{"compound": "RuO4 (ruthenium(VIII) oxide)", "space_group": "C2/c, no. 15", "system": "biaxial ε∥ = -2%, (100) plane", "method": "r²SCAN+D3(BJ)", "mean electron mass [electron masses]": 2.29}
{"compound": "Ba2AuO2F", "space_group": "R-3m, no. 166", "method": "TASK", "mean electron mass [electron masses]": 0.76}
{"compound": "CH4N2S", "space_group": "P21212", "system": "at 0.5 GPa", "method": "r²SCAN+D3(BJ)", "mean electron mass [electron masses]": 1.16}
{"compound": "KNaMnCl6", "space_group": "P312, no. 149", "method": "HISS", "remark": "doubtful", "mean electron mass [electron masses]": 3.03}